HSE06-D3(BJ)//r2SCAN+rVV10 gives the reaction O-H* + InCp → O-In* + CpH (first ligand exchange) on hydroxylated monoclinic HfO2 (-111) with terminal and bridging OH densities of 2.3 and 2.3 nm⁻² respectively (simulation box cross-sectional area: 1.31 nm2) (remark: r2SCAN+rVV10 missed its lab check on barriers; other bonds change too) an E(TS) − E(adsorbed reactants) of 0.84 eV, a transition-state energy relative to the separated reactants of -0.10 eV, a reverse barrier from the adsorbed products of 0.56 eV and an overall kinetic barrier (largest E_later − E_earlier over all pairs of states, counting desorption) of 0.95 eV.

HSE06-D3(BJ)//r2SCAN+rVV10 with a CCSD(T) cluster correction predicts that the etch step (*Si)2(*SiH)Si• + HBr(g) → (*Si)2(*SiH)SiBr + H(g) (the dangling bond taking Br from HBr) on hydrogen-passivated Si(100)-2×1 surface with one hydrogen atom on each dimer atom (simulation box with 1.18 nm² in-plane area) (remark: this method missed its lab check on barriers; semilocal DFT tends to lower or remove radicals' barriers) has an E(TS) − E(adsorbed reactants) of 0.61 eV, a transition-state energy relative to the separated reactants of 0.50 eV, a reverse barrier from the adsorbed products of 0.24 eV and an overall barrier height (greatest energy of any state above any preceding one, desorption steps included) of 0.61 eV.

r2SCAN+rVV10 gives the reaction O-SnBr3* + H2O → O-SnBr2(OH)* + HBr (co-reactant's ligand exchange; following O-H* + SnBr4 → O-SnBr3* + HBr; the grafted Sn is bonded to one O and one OH of the surface) on hydroxylated bixbyite In2O3(111) with 3.4×10¹⁴ cm⁻² bridging OH groups (slab model with a 1.78 nm² lateral cell) (remark: this method missed its lab check on barriers; a higher saddle may lie on the way; a lower path may exist; the barrier may be largely the molecule's release from another site) a surface reaction barrier from the adsorbed reactant, E_act of 1.53 eV, a transition-state energy relative to the separated reactants of 0.42 eV, a reverse barrier from the adsorbed products of 0.08 eV and an overall kinetic barrier for reaction and desorption (largest cumulative climb between any state and a later one) of 1.80 eV.

HSE06-D3(BJ)//r2SCAN+rVV10 predicts that the reaction Zn(CH3)2(g) → ZnCH3* + CH3* (dissociative adsorption; ZnCH3 goes to the As atom and CH3 to the In atom) at two bonded surface atoms (bare In and bare As) on clean InAs(110) surface (slab model with a 1.57 nm² lateral cell) (remark: r2SCAN+rVV10 missed its lab check on barriers) has a surface reaction barrier from the adsorbed reactant, E_act of 0.46 eV, a transition-state energy relative to the separated reactants of -0.48 eV, a reverse activation energy of 0.80 eV and an overall activation energy, largest rise from any state to a later one of 0.46 eV.

r2SCAN+rVV10 predicts that the reaction O-H* + Mn(MeCp)(CO)3 → O-Mn(CO)3* + MeCpH (first ligand exchange) on OH-terminated α-cristobalite SiO2(101), 4.9 single SiOH/nm² (slab model with a 1.63 nm² lateral cell) (remark: this method missed its lab check on barriers; a higher saddle may lie on the way) has a surface reaction barrier from the adsorbed reactant, E_act of 2.18 eV, a transition-state energy relative to the separated reactants of 1.38 eV, a reverse barrier from the adsorbed products of 0.45 eV and an overall kinetic barrier for reaction and desorption (largest cumulative climb between any state and a later one) of 2.55 eV.

r2SCAN+rVV10 gives the etch step (*Ge)2GeF2 + HCl(g) → (*Ge)GeClF2 + *GeH (HCl breaking the Ge-Ge back bond; once the site has reacted with 1 F2) on fluorine-passivated Ge(100)-2×1 surface with one fluorine atom on each dimer atom (simulation box with 1.28 nm² in-plane area) (remark: this method missed its lab check on barriers) an E(TS) − E(adsorbed reactants) of 1.59 eV, a transition-state energy relative to the separated reactants of 1.23 eV, a reverse activation energy of 1.44 eV and an overall activation energy (maximum energy increase from any state to any subsequent state) of 1.59 eV.

rev-vdW-DF2//r2SCAN+rVV10 predicts that the reaction B-N-H* + Ti(NMe2)4 → B-N-Ti(NMe2)3* + HNMe2 (next cycle's ligand exchange; following N-H* + BCl3 → N-BCl2* + HCl and then N-BCl2* + NH3 → N-BCl(NH2)* + HCl and then N-BCl(NH2)* + NH3 → N-B(NH2)2* + HCl; the grafted B is bonded to one NH of the surface) on β-Si3N4(0001) with 6.0 NH2 and 6.0 NH per nm² (1.50 nm² cell) (remark: r2SCAN+rVV10 missed its lab check on barriers) has an E(TS) − E(adsorbed reactants) of 0.62 eV, a transition-state energy relative to the separated reactants of -0.03 eV, a reverse barrier from the adsorbed products of 0.79 eV and an overall kinetic barrier (largest E_later − E_earlier over all pairs of states, counting desorption) of 0.62 eV.

HSE06-D3(BJ)//r2SCAN+rVV10 predicts that the ligand transfer O* + COF2 → O-COF* + F*, which hands F to a top Al atom (originally bonded to 3 O) on unmodified α-Al2O3(0001) surface (periodic surface cell, 1.37 nm² in area) (remark: not checked against measurements; a barrierless path may exist; a higher saddle may lie on the way; the saddle covers only a later part of the step) has a forward activation barrier starting from the adsorbed reactant of 0.40 eV and a transition-state energy relative to the separated reactants of -0.80 eV.